Calculated properties

| crystal | system | functional | remark | result |
|---|---|---|---|---|
| As vacancy with added F near the interface of Al2O3 on cation-terminated In0.5Ga0.5As(001) | 2.0 Å into the In0.5Ga0.5As from interface 1, its upper cation-terminated (001) face against Al2O3 | HSE06 | one site in one model; not checked against measurements | F binding energy at fixed charge state q = +2 (free-atom reference, positive = bound) 5.47 eV |
| V_O with added F near the a-HfO2/a-InGaZn4O7 interface | in the amorphous HfO2, 0.2 Å away from interface 1 | HSE06 | one site in one model; the defect moves or rebonds away from this site; a lower structure may be missing; its depth differs with its charge; not checked against measurements | energy required to remove the F atom to a free atom, with the Fermi level at the VBM of amorphous InGaZn4O7 1.49 eV; binding energy of F relative to a free F atom (positive if bound), Fermi level at midgap of amorphous InGaZn4O7 2.73 eV; fluorine binding energy (positive when bound, relative to the free atom) for EF at the bottom of the conduction band of amorphous InGaZn4O7 3.96 eV |
| sulfur-vacancy–fluorine complex near the interface of amorphous-Al2O3-capped monolayer MoS2 | within 1L MoS2, 1.5 Å away from interface no. 1 | HSE06+D3(BJ) | one site in one model; not checked against measurements | F binding energy at fixed charge state q = +1 (free-atom reference, positive = bound) 5.42 eV; F binding energy at fixed charge state q = 0 (free-atom reference, positive = bound) 4.32 eV; energy to remove the bound F as a free atom, with EF at the VBM of monolayer MoS2 5.42 eV; Eb relative to an isolated F atom (positive if bound), EF at midgap of monolayer MoS2 4.47 eV; binding energy relative to a free F atom, positive if bound, Fermi level at the conduction-band bottom of 1L MoS2 3.67 eV |
| •N≡Si2Ga dangling bond with an added F, near the interface of Si3N4 on polar-face Al0.25Ga0.75N | amorphous Si3N4 on Al0.25Ga0.75N(0001) (metal polarity), interface 1, 1.4 Å into the Si3N4 | r2SCAN | one site in one model; the site was built around H, so may be tight; a lower structure may be missing; the passivant doesn't stay bonded at the defect; the defect moves or rebonds away from this site; not checked against measurements | F binding energy at fixed charge state q = -1 (free-atom reference, positive = bound) 2.19 eV; F removal energy referenced to the free atom at EF = (Ec + Ev)/2 of Al0.25Ga0.75N (positive if bound) 2.19 eV; F binding energy Eb (free-atom reference, positive if bound, EF at the Al0.25Ga0.75N CBM) 2.87 eV |